Simulation summary

Calculations on Be4Cd2SSe5 [P1, triclinic] with PBEsol+D3 (remark: doubtful: it includes the strain energy of another functional's geometry) yield an energy of mixing from CdBe2S3 and CdBe2Se3 in the Cc structure of 2.962 meV/atom.